Formula & Space group & System & Functional & Remark & Result \\
\hline
clean Mo(110) surface & - & C atom (in CH3; bonded to 3 H, and to 3 Mo of the surface; one of 3 alike) of the adsorbed product of the step AlMe* → Al* + Me* (earlier: AlMe3 monomer dissociates at its bond to Me, then the fragment gives Me to the face), θ = 0.89 nm⁻² & RPBE ΔSCF on r2SCAN+rVV10 geometries & not checked against measurements; the product may have lower forms & C 1s XPS chemical shift vs. gas-phase Al(CH3)3 (its C bonded to 3 H and Al), corrected by adding the work function of the surface without the adsorbate -0.70 eV \\
B-Ta2O5 & C2/c & vanadium (V, which isn't a vacancy) on Ta's site, with the pure elements as reservoirs & r2SCAN with HSE06 band edges & not checked against measurements & midgap formation energy 2.66 eV; most stable charge state with the Fermi level at midgap 0.00 e \\